r2SCAN+rVV10 predicts that a vacuum-separated HfO2 (-111) slab containing 5 cation layers and constructed from the monoclinic structure (space group P21/c) (with 6 H2O taken up on each face per 44 Å² cell) (remark: not checked against measurements; some molecules are loosely bound and turn easily; sensitive to the arrangement of H; the k-mesh can miss a band edge) has an electron affinity (mean of both faces) of 0.91 eV.